First-principles data

We ran HSE06 hybrid DFT on CsNa2AsSe4 (I-42m) and found that its mean atomic volume is 33 Å³ per atom. When C2H18CdN2O12S2 (P-1) (at a pressure of 1 GPa) is calculated with rVV10 (remark: doubtful), the directionally averaged hole effective mass (harmonic mean) is 3.854 m_e. When Sc8ZrN6 (R-3) (at a pressure of 3 GPa) is calculated with HSE12s, the mean atomic volume is 14 Å³ per atom. We ran r2SCAN meta-GGA on AuAgZn2In2 (P3m1) (lattice parameters set to AuAgCu2In2 values) and found that its DOS within ~0.2 eV of EF is 0.309 states/eV per atom. We ran r2SCAN meta-GGA on Mg3Cd2ZnS6 (P-4m2) and found that its directionally averaged hole effective mass (harmonic mean) is 0.588 m_e. We ran r2SCAN meta-GGA on TaCo5Al4 (P4/mmm) (at a pressure of 12 GPa) and found that its DOS within ~0.2 eV of EF is 0.315 states/eV per atom. When ZnAuSb (P63mc) is calculated with MACE-MPA-0 (machine-learned potential), the elastic constant C44 is 7.97 GPa, the Voigt-Reuss-Hill Poisson ratio ν_VRH is 0.425, the polycrystalline longitudinal sound velocity is 2.779 km s⁻¹, the vt (polycrystal) is 1.006 km s⁻¹ and the ΘD (elastic) is 120.5 K. We ran PET-OMAD-S (machine-learned potential) on Cd2Hg2Zn4SeS7 (Pm) (applied [010]–[001] shear of +3%) and found that its strain energy Es is 1.135 meV per atom and its stress in shear is 0.523 GPa.